DFT results

According to r2SCAN on r2SCAN+rVV10 geometries, a Hf atom (bonded to 4 I, and to 2 F of the surface) of intact adsorbed HfI4 on fluorinated monoclinic HfO₂(1̄11) surface (18.3 F/nm²) (coverage = 0.76/nm2) (remark: the surface is metastable, as it has a lower form; at best metastable, as a reacted form is lower; a bond of the surface opens) has a Bader charge on Hf in the ground state of 2.17 e, a final-state Bader charge of Hf, including the core-hole charge of 1.98 e and a gain in QTAIM electron population of the adsorbate due to the core hole (exaggerates the charge transfer) of 0.17.